Within r2SCAN+D3(BJ), HfSSe in P3m1, #156 (+1% (0001) biaxial strain) (remark: without LO-TO splitting) is found to have a top zone-centre optical mode of 316 cm^-1.
Within DFT (PBEsol), ZrSnO4 in I4_1/a, #88 (remark: doubtful: the cell and its end members may not have kept one structure) is found to have a formation energy referenced to the P42/nmc phases of ZrO2 and SnO2 of -15.72 meV/atom.